DFT results

We ran r²SCAN on the (100) surface of TiTaCu in P4/nmm (9.5 Å film) and found that its average distance from each atom to its closest neighbor is 2.611 angstrom, its height difference between the highest and lowest nuclei in the film is 7.825 angstrom and its minimum distance between any two atoms is 2.499 angstrom.
When the (010) surface of In₂IrLa in No. 63 (thickness t = 5.1 Å) is calculated with r²SCAN, the average distance from each atom to its closest neighbor is 2.846 angstrom, the height difference between the highest and lowest nuclei in the film is 3.599 angstrom and the minimum distance between any two atoms is 2.827 angstrom.
When the (11-20) surface of Ta3W3Mo in R3m (6.8 Å film) is calculated with r²SCAN, the average distance from each atom to its closest neighbor is 2.723 angstrom, the height difference between the highest and lowest nuclei in the film is 4.620 angstrom and the minimum distance between any two atoms is 2.692 angstrom.
We ran r²SCAN on the (110) surface of Heusler MnRu₂Sn (thickness t = 8.7 Å) (remark: not the ground state) and found that its average distance from each atom to its closest neighbor is 2.625 angstrom, its height difference between the highest and lowest nuclei in the film is 7.051 angstrom and its minimum distance between any two atoms is 2.563 angstrom.
We ran r²SCAN on the (100) surface of BaRh2Zn2 in I4/mmm (4.5 Å film) and found that its average distance from each atom to its closest neighbor is 2.536 angstrom, its height difference between the highest and lowest nuclei in the film is 2.895 angstrom and its minimum distance between any two atoms is 2.446 angstrom.
When the (001) surface of Ge₂NiZr₂ in No. 12 (thickness t = 8.5 Å) is calculated with r²SCAN, the average distance from each atom to its closest neighbor is 2.533 angstrom, the height difference between the highest and lowest nuclei in the film is 6.805 angstrom and the minimum distance between any two atoms is 2.323 angstrom.
We ran PBEsol on the (10-11) surface of Ta3In2Se6 in R32 (10.1 Å film) and found that its average distance from each atom to its closest neighbor is 2.615 angstrom, its height difference between the highest and lowest nuclei in the film is 9.509 angstrom and its minimum distance between any two atoms is 2.453 angstrom.
We ran r²SCAN on the (11-20) surface of Ge₂LaNi₂Zr in No. 164 (thickness t = 8.3 Å) and found that its average distance from each atom to its closest neighbor is 2.526 angstrom, its height difference between the highest and lowest nuclei in the film is 6.388 angstrom and its minimum distance between any two atoms is 2.383 angstrom.